Simulation summary

Q: What does r2SCAN+SOC give for the (11-20) surface of YAuSi (P-6m2) (10.7 Å film)?
A: The electron work function is 4.16 eV.